Relaxed structures from a DFT study of SiH4 adsorbed on Si-terminated NiSi2(111) precovered with 13.0 Ni per nm²

They can include metastable forms and reference structures, such as a clean host or a free molecule. Learned potentials proposed many of the starting structures, and made any amorphous part.

A slab (H4Ni51Si73), relaxed in rev-vdW-DF2 with the first 54 atoms held:
128
Lattice="11.5344 0 0 -5.7672 9.9891 0 0 0 30" pbc="T T F"
Si 0 2.22 6
Si 3.845 2.22 6
Si 7.69 2.22 6
Si -1.922 5.55 6
Si 1.922 5.55 6
Si 5.767 5.55 6
Si -3.845 8.879 6
Si 0 8.879 6
Si 3.845 8.879 6
Ni 1.922 1.11 6.785
Ni 5.767 1.11 6.785
Ni 9.612 1.11 6.785
Ni 0 4.44 6.785
Ni 3.845 4.44 6.785
Ni 7.69 4.44 6.785
Ni -1.922 7.769 6.785
Ni 1.922 7.769 6.785
Ni 5.767 7.769 6.785
Si 0 0 7.57
Si 3.845 0 7.57
Si 7.69 0 7.57
Si -1.922 3.33 7.57
Si 1.922 3.33 7.57
Si 5.767 3.33 7.57
Si -3.845 6.659 7.57
Si 0 6.659 7.57
Si 3.845 6.659 7.57
Si 1.922 1.11 9.139
Si 5.767 1.11 9.139
Si 9.612 1.11 9.139
Si 0 4.44 9.139
Si 3.845 4.44 9.139
Si 7.69 4.44 9.139
Si -1.922 7.769 9.139
Si 1.922 7.769 9.139
Si 5.767 7.769 9.139
Ni 0 0 9.924
Ni 3.845 0 9.924
Ni 7.69 0 9.924
Ni -1.922 3.33 9.924
Ni 1.922 3.33 9.924
Ni 5.767 3.33 9.924
Ni -3.845 6.659 9.924
Ni 0 6.659 9.924
Ni 3.845 6.659 9.924
Si 0 2.22 10.709
Si 3.845 2.22 10.709
Si 7.69 2.22 10.709
Si -1.922 5.55 10.709
Si 1.922 5.55 10.709
Si 5.767 5.55 10.709
Si -3.845 8.879 10.709
Si 0 8.879 10.709
Si 3.845 8.879 10.709
Si -1.908 3.323 12.284
Si 1.931 3.323 12.287
Si 5.782 3.322 12.283
Si 0.011 6.65 12.287
Si -3.831 6.654 12.284
Si 3.865 6.657 12.292
Si -5.75 9.983 12.284
Si -1.913 9.979 12.288
Si 1.936 9.986 12.281
Ni 0.011 2.21 13.043
Ni 3.854 2.216 13.034
Ni 7.705 2.216 13.041
Ni -1.912 5.542 13.044
Ni 1.936 5.544 13.041
Ni 5.79 5.537 13.042
Ni -3.836 8.868 13.044
Ni 0.016 8.868 13.035
Ni 3.861 8.887 13.043
Si 1.937 1.094 13.926
Si 5.773 1.101 13.9
Si 0.008 4.431 13.923
Si 3.865 4.437 13.922
Si -1.917 7.77 13.925
Si 1.945 7.768 13.922
Si 5.774 7.759 13.919
Si 9.627 1.111 13.974
Si 7.71 4.433 13.972
Si 0.04 2.204 15.39
Si 3.853 2.227 15.383
Si 7.687 2.204 15.373
Si 1.944 5.549 15.389
Si 5.801 5.529 15.396
Si -1.903 5.571 15.389
Si -3.862 8.856 15.42
Si 0.025 8.859 15.382
Si 3.865 8.896 15.398
Ni 5.756 1.084 16.137
Ni 1.964 1.08 16.167
Ni 0.02 4.433 16.164
Ni 3.872 4.441 16.166
Ni 5.753 7.737 16.159
Ni -1.912 7.797 16.167
Ni 1.958 7.768 16.166
Ni 9.622 1.137 16.256
Ni 7.734 4.407 16.253
Ni 7.535 2.112 17.573
Ni 3.967 2.15 17.604
Ni 0.043 2.325 17.6
Ni -1.8 5.508 17.599
Ni 1.84 5.483 17.604
Ni 5.826 5.669 17.618
Ni 3.996 8.843 17.62
Ni 0.016 8.996 17.602
Si 9.546 3.274 17.697
Ni -4.011 8.768 17.658
Si 5.769 3.437 18.014
Si 3.811 6.622 18.037
Si -2.02 9.915 18.002
Si 2.035 9.908 18.015
Si 2.026 3.285 18.106
Si 0.026 6.743 18.094
Si -0.016 0.124 18.211
Si -3.734 6.56 18.206
Ni 1.944 1.1 18.678
Ni 3.869 4.45 18.674
Ni -1.904 7.767 18.677
Ni 1.956 7.756 18.674
Ni 9.544 1.209 18.773
Ni 7.757 4.306 18.773
H 9.537 1.161 20.29
Si 8.548 2.694 20.309
H 7.715 4.304 20.292
H 7.455 2.059 21.102
H 9.558 3.276 21.244

A slab (H4Ni51Si73), relaxed in rev-vdW-DF2 with the first 54 atoms held:
128
Lattice="11.5344 0 0 -5.7672 9.9891 0 0 0 30" pbc="T T F"
Si 0 2.22 6
Si 3.845 2.22 6
Si 7.69 2.22 6
Si -1.922 5.55 6
Si 1.922 5.55 6
Si 5.767 5.55 6
Si -3.845 8.879 6
Si 0 8.879 6
Si 3.845 8.879 6
Ni 1.922 1.11 6.785
Ni 5.767 1.11 6.785
Ni 9.612 1.11 6.785
Ni 0 4.44 6.785
Ni 3.845 4.44 6.785
Ni 7.69 4.44 6.785
Ni -1.922 7.769 6.785
Ni 1.922 7.769 6.785
Ni 5.767 7.769 6.785
Si 0 0 7.57
Si 3.845 0 7.57
Si 7.69 0 7.57
Si -1.922 3.33 7.57
Si 1.922 3.33 7.57
Si 5.767 3.33 7.57
Si -3.845 6.659 7.57
Si 0 6.659 7.57
Si 3.845 6.659 7.57
Si 1.922 1.11 9.139
Si 5.767 1.11 9.139
Si 9.612 1.11 9.139
Si 0 4.44 9.139
Si 3.845 4.44 9.139
Si 7.69 4.44 9.139
Si -1.922 7.769 9.139
Si 1.922 7.769 9.139
Si 5.767 7.769 9.139
Ni 0 0 9.924
Ni 3.845 0 9.924
Ni 7.69 0 9.924
Ni -1.922 3.33 9.924
Ni 1.922 3.33 9.924
Ni 5.767 3.33 9.924
Ni -3.845 6.659 9.924
Ni 0 6.659 9.924
Ni 3.845 6.659 9.924
Si 0 2.22 10.709
Si 3.845 2.22 10.709
Si 7.69 2.22 10.709
Si -1.922 5.55 10.709
Si 1.922 5.55 10.709
Si 5.767 5.55 10.709
Si -3.845 8.879 10.709
Si 0 8.879 10.709
Si 3.845 8.879 10.709
Si -1.908 3.323 12.284
Si 1.931 3.323 12.287
Si 5.782 3.322 12.283
Si 0.011 6.649 12.287
Si -3.831 6.654 12.284
Si 3.865 6.657 12.292
Si -5.75 9.982 12.284
Si -1.912 9.979 12.288
Si 1.936 9.986 12.281
Ni 0.011 2.209 13.043
Ni 3.854 2.216 13.034
Ni 7.704 2.216 13.041
Ni -1.912 5.542 13.044
Ni 1.936 5.543 13.041
Ni 5.79 5.537 13.042
Ni -3.836 8.868 13.044
Ni 0.016 8.868 13.035
Ni 3.861 8.887 13.043
Si 1.937 1.094 13.926
Si 5.773 1.101 13.9
Si 0.008 4.431 13.924
Si 3.865 4.437 13.921
Si -1.917 7.77 13.925
Si 1.945 7.768 13.922
Si 5.774 7.759 13.919
Si 9.627 1.111 13.974
Si 7.709 4.433 13.971
Si 0.04 2.203 15.39
Si 3.855 2.227 15.383
Si 7.687 2.205 15.373
Si 1.944 5.549 15.389
Si 5.801 5.53 15.396
Si -1.903 5.57 15.39
Si -3.861 8.857 15.419
Si 0.026 8.859 15.382
Si 3.865 8.896 15.398
Ni 5.757 1.084 16.137
Ni 1.966 1.081 16.168
Ni 0.02 4.431 16.165
Ni 3.872 4.441 16.165
Ni 5.754 7.738 16.16
Ni -1.911 7.797 16.167
Ni 1.958 7.768 16.166
Ni 9.621 1.138 16.255
Ni 7.734 4.408 16.252
Ni 7.535 2.113 17.574
Ni 3.968 2.151 17.604
Ni 0.044 2.324 17.6
Ni -1.8 5.508 17.599
Ni 1.84 5.483 17.604
Ni 5.825 5.669 17.618
Ni 3.996 8.843 17.62
Ni 0.016 8.996 17.601
Si 9.547 3.273 17.695
Ni -4.009 8.769 17.657
Si 5.769 3.438 18.016
Si 3.811 6.622 18.037
Si -2.019 9.916 18.002
Si 2.035 9.908 18.014
Si 2.026 3.285 18.105
Si 0.027 6.743 18.094
Si -0.016 0.123 18.213
Si -3.734 6.561 18.204
Ni 1.945 1.1 18.677
Ni 3.869 4.45 18.673
Ni -1.904 7.767 18.677
Ni 1.956 7.756 18.674
Ni 9.544 1.209 18.773
Ni 7.758 4.306 18.772
H 9.535 1.163 20.289
Si 8.547 2.695 20.307
H 7.715 4.308 20.29
H 7.454 2.061 21.101
H 9.559 3.277 21.242

A slab (H4Ni51Si73), relaxed in rev-vdW-DF2 with the first 54 atoms held:
128
Lattice="11.5344 0 0 -5.7672 9.9891 0 0 0 30" pbc="T T F"
Si 0 2.22 6
Si 3.845 2.22 6
Si 7.69 2.22 6
Si -1.922 5.55 6
Si 1.922 5.55 6
Si 5.767 5.55 6
Si -3.845 8.879 6
Si 0 8.879 6
Si 3.845 8.879 6
Ni 1.922 1.11 6.785
Ni 5.767 1.11 6.785
Ni 9.612 1.11 6.785
Ni 0 4.44 6.785
Ni 3.845 4.44 6.785
Ni 7.69 4.44 6.785
Ni -1.922 7.769 6.785
Ni 1.922 7.769 6.785
Ni 5.767 7.769 6.785
Si 0 0 7.57
Si 3.845 0 7.57
Si 7.69 0 7.57
Si -1.922 3.33 7.57
Si 1.922 3.33 7.57
Si 5.767 3.33 7.57
Si -3.845 6.659 7.57
Si 0 6.659 7.57
Si 3.845 6.659 7.57
Si 1.922 1.11 9.139
Si 5.767 1.11 9.139
Si 9.612 1.11 9.139
Si 0 4.44 9.139
Si 3.845 4.44 9.139
Si 7.69 4.44 9.139
Si -1.922 7.769 9.139
Si 1.922 7.769 9.139
Si 5.767 7.769 9.139
Ni 0 0 9.924
Ni 3.845 0 9.924
Ni 7.69 0 9.924
Ni -1.922 3.33 9.924
Ni 1.922 3.33 9.924
Ni 5.767 3.33 9.924
Ni -3.845 6.659 9.924
Ni 0 6.659 9.924
Ni 3.845 6.659 9.924
Si 0 2.22 10.709
Si 3.845 2.22 10.709
Si 7.69 2.22 10.709
Si -1.922 5.55 10.709
Si 1.922 5.55 10.709
Si 5.767 5.55 10.709
Si -3.845 8.879 10.709
Si 0 8.879 10.709
Si 3.845 8.879 10.709
Si -1.91 3.325 12.283
Si 1.939 3.32 12.287
Si 5.778 3.322 12.285
Si -3.834 6.653 12.282
Si 0.01 6.651 12.282
Si 3.862 6.651 12.287
Si -5.752 9.979 12.287
Si -1.911 9.984 12.285
Si 1.928 9.986 12.291
Ni 0.011 2.21 13.034
Ni 3.862 2.21 13.045
Ni 7.702 2.225 13.045
Ni -1.912 5.544 13.04
Ni 1.937 5.545 13.034
Ni 5.781 5.54 13.042
Ni -3.829 8.872 13.042
Ni 0.002 8.866 13.045
Ni 3.857 8.872 13.039
Si 1.94 1.11 13.925
Si 5.783 1.101 13.921
Si 9.618 1.107 13.923
Si 0.017 4.43 13.902
Si 3.854 4.425 13.925
Si 1.928 7.766 13.923
Si 5.782 7.761 13.922
Si 7.698 4.44 13.97
Si -1.919 7.761 13.971
Si 0.003 2.202 15.383
Si 3.885 2.197 15.42
Si 7.701 2.235 15.398
Si -1.893 5.532 15.372
Si 5.755 5.532 15.386
Si 1.94 5.555 15.382
Si -3.836 8.899 15.386
Si -0.007 8.862 15.398
Si 3.852 8.875 15.389
Ni 0.042 4.415 16.139
Ni 1.94 1.13 16.166
Ni 5.813 1.083 16.165
Ni 9.615 1.107 16.167
Ni 3.837 4.415 16.166
Ni 1.927 7.768 16.167
Ni 5.785 7.759 16.163
Ni 7.712 4.464 16.251
Ni -1.932 7.738 16.251
Ni 7.577 2.182 17.618
Ni 0.016 2.34 17.602
Ni -1.743 5.446 17.573
Ni 1.827 5.476 17.602
Ni 5.757 5.651 17.595
Ni -3.937 8.838 17.595
Ni 3.956 8.815 17.604
Ni -0.024 8.995 17.618
Ni 4.024 2.116 17.656
Si -3.752 6.606 17.709
Si 2.042 3.26 18.037
Si 9.536 3.252 18.019
Si 0.029 6.763 18.019
Si 1.99 9.95 18.05
Si 0.004 0.087 18.083
Si 3.772 6.613 18.084
Si 5.81 3.447 18.187
Si -2.002 9.893 18.186
Ni 1.933 1.104 18.678
Ni 9.611 1.099 18.674
Ni 3.855 4.434 18.678
Ni 1.932 7.776 18.674
Ni 7.783 4.535 18.773
Ni -1.959 7.64 18.773
H 7.824 4.489 20.291
Si -2.734 6.019 20.305
H -1.899 7.635 20.29
H -1.631 5.383 21.083
H -3.735 6.595 21.254

A slab (Ni51Si72), relaxed in rev-vdW-DF2 with the first 54 atoms held:
123
Lattice="11.5344 0 0 -5.7672 9.9891 0 0 0 30" pbc="T T F"
Si 0 2.22 6
Si 3.845 2.22 6
Si 7.69 2.22 6
Si -1.922 5.55 6
Si 1.922 5.55 6
Si 5.767 5.55 6
Si -3.845 8.879 6
Si 0 8.879 6
Si 3.845 8.879 6
Ni 1.922 1.11 6.785
Ni 5.767 1.11 6.785
Ni 9.612 1.11 6.785
Ni 0 4.44 6.785
Ni 3.845 4.44 6.785
Ni 7.69 4.44 6.785
Ni -1.922 7.769 6.785
Ni 1.922 7.769 6.785
Ni 5.767 7.769 6.785
Si 0 0 7.57
Si 3.845 0 7.57
Si 7.69 0 7.57
Si -1.922 3.33 7.57
Si 1.922 3.33 7.57
Si 5.767 3.33 7.57
Si -3.845 6.659 7.57
Si 0 6.659 7.57
Si 3.845 6.659 7.57
Si 1.922 1.11 9.139
Si 5.767 1.11 9.139
Si 9.612 1.11 9.139
Si 0 4.44 9.139
Si 3.845 4.44 9.139
Si 7.69 4.44 9.139
Si -1.922 7.769 9.139
Si 1.922 7.769 9.139
Si 5.767 7.769 9.139
Ni 0 0 9.924
Ni 3.845 0 9.924
Ni 7.69 0 9.924
Ni -1.922 3.33 9.924
Ni 1.922 3.33 9.924
Ni 5.767 3.33 9.924
Ni -3.845 6.659 9.924
Ni 0 6.659 9.924
Ni 3.845 6.659 9.924
Si 0 2.22 10.709
Si 3.845 2.22 10.709
Si 7.69 2.22 10.709
Si -1.922 5.55 10.709
Si 1.922 5.55 10.709
Si 5.767 5.55 10.709
Si -3.845 8.879 10.709
Si 0 8.879 10.709
Si 3.845 8.879 10.709
Si -1.91 3.322 12.288
Si 1.933 3.323 12.286
Si 5.779 3.321 12.287
Si -3.834 6.652 12.286
Si 0.012 6.651 12.287
Si 3.857 6.652 12.287
Si -5.756 9.981 12.287
Si -1.91 9.982 12.288
Si 1.933 9.982 12.286
Ni 0.012 2.214 13.037
Ni 3.857 2.213 13.037
Ni 7.699 2.211 13.038
Ni -1.91 5.543 13.037
Ni 1.932 5.541 13.038
Ni 5.78 5.543 13.037
Ni -3.836 8.87 13.038
Ni 0.013 8.873 13.037
Ni 3.857 8.873 13.038
Si 1.934 1.102 13.924
Si 5.775 1.103 13.925
Si 9.624 1.105 13.924
Si 0.008 4.433 13.924
Si 3.856 4.434 13.924
Si 7.702 4.432 13.924
Si -1.911 7.764 13.924
Si 1.934 7.761 13.924
Si 5.774 7.762 13.925
Si 0.02 2.212 15.391
Si 3.855 2.218 15.392
Si 7.697 2.207 15.393
Si -1.911 5.548 15.392
Si 1.931 5.537 15.39
Si 5.786 5.541 15.391
Si -3.837 8.866 15.392
Si 0.019 8.871 15.391
Si 3.855 8.877 15.393
Ni 1.942 1.093 16.165
Ni 5.773 1.099 16.171
Ni 9.632 1.109 16.166
Ni 0.009 4.43 16.171
Ni 3.863 4.439 16.165
Ni 7.71 4.423 16.166
Ni -1.904 7.769 16.165
Ni 1.942 7.752 16.165
Ni 5.774 7.758 16.172
Ni 7.599 2.148 17.611
Ni 3.946 2.16 17.612
Ni 0.015 2.323 17.61
Ni -1.821 5.489 17.611
Ni 1.834 5.478 17.609
Ni 5.783 5.652 17.611
Ni -3.935 8.807 17.611
Ni 3.946 8.82 17.613
Ni 0.016 8.983 17.611
Si 0.008 0.067 18.085
Si 1.996 3.283 18.112
Si 9.552 3.281 18.063
Si 5.776 3.395 18.088
Si -3.77 6.612 18.116
Si 3.787 6.612 18.064
Si 0.009 6.725 18.081
Si -1.981 9.941 18.066
Si 1.996 9.942 18.118
Ni 1.931 1.096 18.688
Ni 9.623 1.105 18.69
Ni 3.856 4.434 18.688
Ni 7.698 4.425 18.689
Ni -1.911 7.764 18.688
Ni 1.931 7.755 18.687
